First-principles data

formula; space group; system; functional; remark; result
Ge2NiPr; Cmcm, orthorhombic; -; optPBE-vdW; -; calculated E_g 0.00 eV
Bi5InMg6; P-1, triclinic; (010) slab, film 6.5 angstroms in thickness; BEEF-vdW; -; calculated E_g 0.00 eV
La2RuSi; R3m, rhombohedral; -; r²SCAN; -; "DOS within ~0.2 eV of E_F 0.910 states/eV per atom; avg. Fermi velocity v_F 2.371 10⁵ m/s"
CoS4Ti2; C2/m, monoclinic; (010) slab, film 8.3 angstroms in thickness; PBEsol; doubtful; "mean NN distance 2.253 Å; film thickness (nucleus to nucleus) 7.057 Å; shortest interatomic contact 2.122 Å"
Ag2Au4Cd2Li; Cm, monoclinic; -; PET-OMAD-S (machine-learned potential); -; bulk modulus B_0 109 GPa
LaRh6Si3Sb; P-6m2; -; TPSS; -; DOS within ~0.4 eV of E_F 0.415 states/eV per atom
Ti3In; Pm-3m; (111) surface, 7.1 Å film; r²SCAN; -; DOS within ~0.2 eV of E_F 1.853 states/eV per atom
Ti2TaBi; -; (110) film, about 12 Å thick, with As for the outermost Bi; PBEsol; -; work function φ 4.17 eV
AlCoNb; Amm2, orthorhombic; -; MGGAC; -; DOS within ~0.4 eV of E_F 0.860 states/eV per atom
fcc Fe; Fm-3m; Al substituting for Fe, 1 in 27; HISS; -; "DOS within ~0.4 eV of E_F 0.477 states/eV per atom; spin polarization near the Fermi level -48.87 %; total spin magnetic moment of the cell 79.21 μB; largest local magnetic moment (spin contribution) 3.215 μB"
C3Nb4V2; P31m, trigonal; (10-10) slab, film 13.7 angstroms in thickness; HSE06; -; calculated E_g 0.00 eV
Au2Cu3; R-3m, rhombohedral; -; LDA; -; DOS within ~0.4 eV of E_F 0.260 states/eV per atom
Co2HfNiSi5; P3m1, trigonal; neutral N_i, 36-atom host supercell; HSEsol; -; DOS within ~0.4 eV of E_F 0.288 states/eV per atom
InPd2Sb; P-6m2, hexagonal; Ga_In, 1 in every 8 substituted; r²SCAN; -; "cell length a 4.085 Å; unit-cell parameter c 5.541 Å; average of the 6 shortest interatomic distances from the doping site 2.626 Å; atomic volume change ΔΩ/Ω_0 -1.021 %"
B2La4N5; C2/m, monoclinic; -; PBEsol; -; mean atomic volume 14.5 Å³/atom
LaBiO2Se; P21/m; (110) surface, 10.3 Å film; r²SCAN; -; calculated minimum direct band gap 2.412 eV
Fe3Ga3Mn2; Pmmm, orthorhombic; neutral C_i, 32-atom host supercell; r²SCAN; -; max. displacement of host atoms 0.138 Å
Ir2Ti; Cmmm, orthorhombic; (010) slab, film 5.9 angstroms in thickness; PBEsol; -; DOS within ~0.2 eV of E_F 1.052 states/eV per atom
Pt2Ni; I4/mmm; (100) surface, 6.8 Å film; r²SCAN; -; "DOS within ~0.2 eV of E_F 0.933 states/eV per atom; spin polarization near the Fermi level -41.52 %; largest local magnetic moment (spin contribution) 1.219 μB"
Co2PdTi2; P4/mbm, tetragonal; (101) slab, film 7.9 angstroms in thickness; r²SCAN; -; "mean NN distance 2.392 Å; film thickness (nucleus to nucleus) 7.228 Å; shortest interatomic contact 2.231 Å"
CGe5Si4; R3m, rhombohedral; (11-20) slab, film 5.7 angstroms in thickness; r²SCAN; -; DOS within ~0.2 eV of E_F 0.215 states/eV per atom
BCaCo4Ga3Sr; C2, monoclinic; -; PBEsol; doubtful: the cell and its end members may not have kept one structure; mixing energy relative to SrCaCo4Ga4 and SrCaCo4B4 in the F222 structure 14.81 meV per atom
Cr2NiS4; C2/m, monoclinic; (001) slab, film 5.1 angstroms in thickness; r²SCAN; doubtful; "DOS within ~0.2 eV of E_F 0.502 states/eV per atom; spin polarization near the Fermi level 88.65 %; largest local magnetic moment (spin contribution) 2.601 μB"
Ag2GeS3; Imm2, orthorhombic; -; PBEsol; -; DOS within ~0.2 eV of E_F 0.095 states/eV per atom